## Zn located at the Σ7 (321)[-111] symmetrical tilt grain boundary in body-centred cubic Mo, Mo-site substitution, d = 1.8 Å from the GB plane, GB area per solute 0.93 nm²
DFT-r2SCAN results
remark: this method missed its lab check
impurity segregation energy with respect to the substitutional position in bulk Mo (negative = attractive): -0.60 eV